Formula	Case	Theory	Remark	Shortest molybdenum–oxygen distance, from the molecule to the surface [angstrom]	Vertical distance of the precursor's Mo above the undisturbed layer's highest heavy atom [angstrom]	Bader charge of the adsorbate [e]
amorphous SiO2 with 4.1 OH per nm²	MoCl5 adsorbed on a full inhibitor layer of benzotriazole (bound by benzotriazole + OH* → C6H4N3* + H2O; 2.1 per nm²), 1.45 nm² cell	r2SCAN+rVV10	one patch of a glass that a learned potential made; the slab has a lower form	2.23	-1.3	-0.12